Simulation summary

RPBE//rev-vdW-DF2 run on the reaction AlH(CH3)2* → Al(CH3)2* + H* on Al/Sc-terminated Al3Sc(111) precovered with 16.4 Al per nm², 1.16 nm² cell (remark: the surface itself rearranges; the layer rearranges into a lower form than its reference; an adsorbed state may be short-lived; the barrier may be too high, as the path starts above the reactants' lowest state; counts from the reactant's rearranged layer) finished: activation barrier from the adsorbed reactant = 0.57 eV, reverse activation barrier from the separately adsorbed products = 0.24 eV
RPBE//rev-vdW-DF2 run on reaction cyclo[CH2CH2CH2CH2CH2CH]* → cyclo[CH2CH2CH2CH2CHCH]* + H* on Si-terminated C49-TiSi2(021) (axes a < c < b) finished: activation barrier from the adsorbed reactant = 1.42 eV
r2SCAN+rVV10//rev-vdW-DF2 run on the reaction Ru(cymene)(chd)* → Ru(cyclo[CH2CHCHCHCHCH])(cymene)* + H* on Ru(0001) precovered with 5.7 NH per nm², 1.59 nm² cell, chd: 1,3-cyclohexadiene, cymene: p-cymene (remark: the same calculation in rev-vdW-DF2 missed its lab check on clean surfaces' barriers) finished: activation barrier from the adsorbed reactant = 0.84 eV
RPBE//rev-vdW-DF2 run on the reaction MoCl4* → MoCl3* + Cl* on Mo(110) precovered with 10.7 O per nm², 1.12 nm² cell (remark: it may split as it lands; a ligand has nearly left the adsorbed molecule; the layer has a lower arrangement that the search missed) finished: activation barrier from the adsorbed reactant = 0.05 eV
optB88-vdW//rev-vdW-DF2 run on the reaction chain-C6* → 2 CCC* on Si-terminated NbSi2(10-12), chain-C6: a chain of bare carbon atoms (remark: the same calculation in rev-vdW-DF2 missed its lab check; the surface itself rearranges) finished: activation barrier from the adsorbed reactant = 1.62 eV
RPBE//rev-vdW-DF2 run on the reaction Rh(acac)3* → Rh(CH3C(O)CHC(CH2)O)(acac)2* + H* on Rh(111) precovered with 2.5 CH3 per nm², 1.57 nm² cell, acac: acetylacetonate (remark: the search may have missed a lower arrangement of the layer; the reactant is unbound in this method, so this means little) finished: activation barrier from the adsorbed reactant = 0.18 eV
RPBE//rev-vdW-DF2 run on SiI₂* → SiI* + I* on Ni/Si-terminated NiSi(111) (remark: the surface itself rearranges; a bond is so stretched that an adsorbate may be little more than its pieces; the saddle has no imaginary mode on a rigid slab; the barrier may be too low, as DFT didn't follow the whole path) finished: activation barrier from the adsorbed reactant = 0.02 eV
RPBE//rev-vdW-DF2 run on PH(a) → H(a) + P(a) dissociation step on the Si-terminated (112) facet of tetragonal MoSi₂ (remark: the surface itself rearranges; the barrier may be too low, as DFT didn't follow the whole path) finished: activation barrier from the adsorbed reactant = 0.18 eV
rev-vdW-DF2 run on reaction Ir(EtCp)(cod)* → Ir(EtCp)* + cod* on Si-terminated IrSi(011) (axes b < a < c), cod: 1,5-cyclooctadiene (remark: this method missed its lab check; the path may rise further; the barrier may be far too high, as the path may not begin at the reactant's lowest pose; only an estimate, as no saddle converged) finished: activation barrier from the adsorbed reactant = 0.75 eV, energy of the transition state relative to the gas-phase reactant = -0.63 eV
rev-vdW-DF2 run on decomposition of HCN* to CN* + H* over Al/Ni-terminated NiAl(110) in the presence of coadsorbed Al(CH₃) (7.5 nm⁻²), simulation cell of 0.94 nm² in the surface plane (remark: this method missed its lab check on clean surfaces' barriers; an adsorbed state may be short-lived; the barrier may be too high, as the path starts above the reactants' lowest state; the saddle has no imaginary mode on a rigid slab; the layer rearranges into a higher form than its reference, and a lower one may exist) finished: activation barrier from the adsorbed reactant = 1.98 eV
r2SCAN+rVV10//rev-vdW-DF2 run on the reaction AlH(N(CH3)3)* → Al(N(CH3)3)* + H* on Al-terminated Al3Ta(110) (remark: the same calculation in rev-vdW-DF2 missed its lab check; the saddle has no imaginary mode on a rigid slab; the top lies below the separated reactants or products) finished: activation barrier from the adsorbed reactant = 0.57 eV
optB88-vdW//rev-vdW-DF2 run on formation of SiH* and hfac* from SiHOC(CF₃)(CHC(CF₃)(O))* on the (111) facet of Cu, hfac: hexafluoroacetylacetonate (remark: the same calculation in rev-vdW-DF2 missed its lab check) finished: activation barrier from the adsorbed reactant = 0.45 eV
RPBE//rev-vdW-DF2 run on the reaction Ta(NH)F4* → Ta(HF)NF3* on N-terminated ε-TaN(10-11) finished: activation barrier from the adsorbed reactant = 1.46 eV
RPBE//rev-vdW-DF2 run on HCHO_ads → CH₂_ads + O_ads on silicon-terminated TaSi₂(101̄2) (remark: the surface itself rearranges) finished: activation barrier from the adsorbed reactant = 0.80 eV, energy of the transition state relative to the gas-phase reactant = -0.33 eV
r2SCAN+rVV10//rev-vdW-DF2 run on MoONCl(ad) → MoON(ad) + Cl(ad) on β-Mo₂N(001) (Mo/N-terminated) (remark: the same calculation in rev-vdW-DF2 missed its lab check) finished: activation barrier from the adsorbed reactant = 0.58 eV
rev-vdW-DF2 run on the reaction COOH* → COH* + O* on Ir(211) (remark: this method missed its lab check) finished: activation barrier from the adsorbed reactant = 1.47 eV
r2SCAN+rVV10//rev-vdW-DF2 run on surface reaction CHOH* → HCO* + H* on the Si-terminated MnP-type RhSi(011) surface (axes b < a < c) (remark: the same calculation in rev-vdW-DF2 missed its lab check) finished: activation barrier from the adsorbed reactant = 0.51 eV
r2SCAN+rVV10//rev-vdW-DF2 run on surface reaction CH₃C_ads → CH₃_ads + C_ads at the N/Ti-terminated (100) surface of TiN (remark: the same calculation in rev-vdW-DF2 missed its lab check) finished: activation barrier from the adsorbed reactant = 1.65 eV
optB88-vdW//rev-vdW-DF2 run on AlH₃F_ads → AlH₃_ads + F_ads on aluminum-terminated Al₃Ti(110) (remark: the same calculation in rev-vdW-DF2 missed its lab check) finished: activation barrier from the adsorbed reactant = 0.40 eV
r2SCAN+rVV10//rev-vdW-DF2 run on SiH₂I₂_ads → SiHI₂_ads + H_ads on silicon-terminated NiSi₂(111) (remark: the same calculation in rev-vdW-DF2 missed its lab check) finished: activation barrier from the adsorbed reactant = 0.77 eV, energy of the transition state relative to the gas-phase reactant = 0.23 eV
RPBE//rev-vdW-DF2 run on the reaction Al(CH2CHCH2)I* → AlI* + CH2CHCH2* on Al/Co-terminated CoAl(110) (remark: an earlier saddle may be higher) finished: activation barrier from the adsorbed reactant = 0.08 eV
optB88-vdW//rev-vdW-DF2 run on SiF₃I(ads) → SiF₃(ads) + I(ads) on Si-terminated tetragonal WSi₂(112) (remark: the same calculation in rev-vdW-DF2 missed its lab check) finished: activation barrier from the adsorbed reactant = 0.27 eV, energy of the transition state relative to the gas-phase reactant = -0.19 eV
rev-vdW-DF2 run on reaction Ru(CH3NC(CH3)NCH2)* → Ru* + CH3NC(CH3)NCH2* on Ru/Si-terminated CsCl-type RuSi(110) (remark: this method missed its lab check; the saddle is mainly another motion than the bond's breaking) finished: activation barrier from the adsorbed reactant = 1.43 eV
optB88-vdW//rev-vdW-DF2 run on dissociation of adsorbed SiH₃N(C(CH₃)(NCH(CH₃)₂))(CH(CH₃)₂) into adsorbed iPr-amd and adsorbed SiH₃ on Co/Si-terminated CoSi(100), iPr-amd: N,N'-diisopropylacetamidinate (remark: the same calculation in rev-vdW-DF2 missed its lab check; a lower path, on which other bonds change too, may exist; it probably has a faster way to split) finished: activation barrier from the adsorbed reactant = 1.65 eV, energy of the transition state relative to the gas-phase reactant = -0.86 eV
rev-vdW-DF2 run on the reaction Ru(acac)2(CO)2* → Ru(CH3C(O)CC(CH3)O)(acac)(CO)2* + H* on Al-terminated RuAl(100), acac: acetylacetonate (remark: this method missed its lab check) finished: activation barrier from the adsorbed reactant = 0.84 eV, energy of the transition state relative to the gas-phase reactant = -3.23 eV
RPBE//rev-vdW-DF2 run on SiHF* ⟶ SiF* + H* at the Si-terminated (011) facet of PtSi (lattice constants b < a < c) (remark: the barrier may be too low, as DFT didn't follow the whole path) finished: activation barrier from the adsorbed reactant = 0.58 eV